Simulation summary

| compound | space group | functional | result |
|---|---|---|---|
| KNaIrF6 | P312 | r2SCAN | ab-plane hole mass 42 mₑ; hole effective mass along the c axis 33 mₑ |
| CsKC2 | Pnma | r2SCAN | m_h* along b 1.7 mₑ; a-axis hole mass m_h,a 3.8 mₑ; hole effective mass along the c axis 22 mₑ |
| CsRbAgP | P21/m | r²SCAN+rVV10 | hole effective mass at 12 degrees from the crystallographic a direction 1.4 mₑ; m_h* along b 2.7 mₑ; hole effective mass at 12 degrees from the direction perpendicular to the ab plane 4.0 mₑ |
| CsTl2HCl4 | Fmm2 | r²SCAN+rVV10 | a-axis hole mass m_h,a 0.30 mₑ; hole effective mass along the c axis 0.67 mₑ; m_h* along b 2.4 mₑ |
| Ca4NBr5 | C2/m | r²SCAN+rVV10 | m_h* along b 2.3 mₑ; hole effective mass along the c axis 5.8 mₑ |
| Li4RaB2N4 | C2/c | r2SCAN | hole effective mass at 9 degrees from the direction perpendicular to the ab plane 0.73 mₑ; hole effective mass at 9 degrees from the crystallographic a direction 2.3 mₑ; m_h* along b 5.1 mₑ |
| Li2BaSnTe4 | I-42m | r²SCAN+rVV10 | ab-plane hole mass 0.44 mₑ; hole effective mass along the c axis 1.3 mₑ |
| Mg30NiMnO32 | P4/mmm | r²SCAN+U | ab-plane hole mass 21 mₑ; hole effective mass along the c axis 24 mₑ |
| CsNaMg2Sb2 | P4mm | r²SCAN+rVV10 | ab-plane hole mass 0.40 mₑ; hole effective mass along the c axis 4.9 mₑ |
| C9H6FNO2 | P21/c | r²SCAN+rVV10 | a-axis hole mass m_h,a 0.85 mₑ |
| In4Ti3Br12 | Cm | r²SCAN+U+rVV10 | m_h* along b 6.0 mₑ |
| HfTiN2Br2 | Pmm2 | r²SCAN+rVV10 | a-axis hole mass m_h,a 0.28 mₑ; m_h* along b 0.46 mₑ |